Simulation summary

With DFT (r2SCAN), we obtain for MgZn2CdS2Se2 (Pm) an E_form of -1.0 eV per atom.
With DFT (r2SCAN), we obtain for YCuSSe (P3m1, trigonal) an E_form of -1.5 eV per atom.
With MS2, we obtain for Sc2SSe2 (Immm, orthorhombic) (remark: doubtful: it includes the strain energy of another functional's geometry) an E_form of -1.9 eV per atom.
With hybrid DFT (HSE06), we obtain for Ga2SbBi (I-42d, tetragonal) (remark: doubtful: it includes the strain energy of another functional's geometry) an E_form of -0.1 eV per atom.
With N12, we obtain for In3Ga2P4Sb (Cm) an E_form of -0.2 eV per atom.
With DFT (r2SCAN), we obtain for SrAg2Se2 (R-3m, rhombohedral) an E_form of -1.0 eV per atom.
With SOGGA, we obtain for SrLaPt2Ga2 (P-3m1) an E_form of -0.8 eV per atom.
Calculations on InAl2AsP2 (P3m1) with MS2 (remark: doubtful: it includes the strain energy of another functional's geometry) yield an E_form of -0.5 eV per atom.
With DFT (r2SCAN), we obtain for Ga6AlP3As4 (R3m, rhombohedral) an E_form of -0.5 eV per atom.
Calculations on Ca2VO4 (Fd-3m, cubic) with DFT (PBEsol) yield an E_form of -2.7 eV per atom.
Calculations on Ca2Mg3Pd (R-3m, rhombohedral) with DFT (PBEsol) yield an E_form of -0.3 eV per atom.
Calculations on Sc6Lu2InS3 (C2/m, monoclinic) with r²SCAN+rVV10 yield an E_form of -1.2 eV per atom.